{"compound": "Ga7AlO12", "space_group": "P-1", "system": "(110) surface", "method": "r2SCAN", "surface energy [J/m2]": 0.7}
{"compound": "Ba1 Nb5 O8", "space_group": "P4/m", "method": "r2SCAN", "net moment [μB/atom]": 0.0}
{"compound": "C5 Nb5 Ti1", "space_group": "Cm", "method": "PBEsol", "density [g/cm³]": 7.34, "energy above competing phases [meV/atom]": -24, "states at Fermi level [per eV per atom]": 0.30}
{"compound": "Au1 Ba3 F32 La8", "space_group": "P1", "method": "PBE0", "remark": "the magnetic order is undecided", "largest atomic moment [μB]": 0.55, "magnetisation [T]": 0.02}
{"compound": "inverse perovskite Dy3InN", "system": "(1 1 0) surface", "method": "r2SCAN", "work function [eV]": 2.7}
{"compound": "ZrGeO4", "space_group": "I41/a", "system": "(112) surface", "method": "r2SCAN+rVV10", "surface energy [J/m2]": 1.7}
{"compound": "LiScO2", "space_group": "R-3m", "method": "r2SCAN", "bulk modulus [GPa]": 117}
{"compound": "NiRuS4", "space_group": "P21/c", "method": "r2SCAN", "volume [Å³/atom]": 15}
{"compound": "Cd1 Cu2 S4 Si1", "space_group": "I-42m", "method": "the study of doping limits (r2SCAN, against HSE06's band edges)", "n-type doping limit below the conduction-band bottom [eV]": 0.90, "p-type doping limit above the valence-band top [eV]": 0.20, "lower doping limit [eV]": 0.20}
{"compound": "antiperovskite La3AlN", "space_group": "Pm-3m", "system": "(211) surface", "method": "PBEsol", "surface energy [J/m2]": 1.1}
{"compound": "Au1 Mg1 Zn2", "space_group": "I4/mmm", "method": "r2SCAN", "calculated band gap [eV]": 0.0}
{"compound": "Ge6 Y5", "space_group": "Cmmm", "system": "(1 1 1) surface", "method": "r2SCAN", "work function [eV]": 3.8}
{"compound": "Mg5 Pd6 Y1", "space_group": "Cmmm", "system": "(2 0 -1) surface", "method": "r2SCAN", "work function [eV]": 3.9}
{"compound": "In1 Mg2 N4 P1", "space_group": "Pmn21", "method": "r2SCAN", "volume [Å³/atom]": 12}
{"compound": "S2 Sb3", "space_group": "C2/m", "method": "r2SCAN+D4", "barrier to sliding [meV/Å²]": 3.85}
{"compound": "O36 V1 Y17 Zr6", "space_group": "P1", "method": "r2SCAN", "volume [Å³/atom]": 14}